DFT results

A (010) film of Sc₇Rh₂Se₂ (slab thickness of about 14 Å, surface indexed in the ordered cell) was studied in DFT-PBEsol, where its WF equals 3.88 eV.
a (010)-oriented Ca₂NiCuSn₄ surface (Amm2, orthorhombic) (6.5 Å thick film) was studied in r2SCAN+rVV10, where its WF equals 3.87 eV.
a (100)-oriented Zr₂AgAl₂ surface (P4/mbm, tetragonal) (16.6 Å thick film) was studied in r2SCAN+SOC, where its WF equals 3.79 eV.
Within DFT-HSE06, a (110) film of CuAu₅Sn₄ (approximately 12 Å thick, with Si on the outermost Sn sites) is found to have a WF of 4.52 eV.
Within DFT-r2SCAN, a (010)-oriented TiNbAl₆ surface (C2/m, monoclinic) (3.8 Å thick film) is found to have a WF of 4.26 eV.
a (100)-oriented orthorhombic LaTiO₃ surface (Pnma, orthorhombic) (8.4 Å thick film) was studied in DFT-r2SCAN, where its WF equals 2.72 eV.
Within optB88-vdW, a (010)-oriented Mg₂Rh₃Si surface (Cmmm, orthorhombic) (19.0 Å thick film) is found to have a WF of 4.50 eV.
Within r2SCAN+rVV10, a (001)-oriented IrCo surface (Pnma, orthorhombic) (10.3 Å thick film) is found to have a WF of 4.98 eV.
Within mBEEF, a neutral tellurium vacancy (V(Te)) (next to 2 Ti and 1 Zr) in a sheet of Ti₂ZrMoTe₈ (24 atoms per supercell) (remark: not the ground state; doubtful) is found to have a WF of 5.19 eV.
Within DFT-PBEsol, the (010) surface of RaN2 (C2/c) (6.7 Å film) is found to have a WF of 1.86 eV.
The (010) surface of MnFe4PtNi2 (Cm) (6.8 Å film) was studied in optPBE-vdW, where its WF equals 4.46 eV.
a (010)-oriented Mo₂Co₃Si₄ surface (Imm2, orthorhombic) (5.8 Å thick film) was studied in DFT-r2SCAN, where its WF equals 4.51 eV.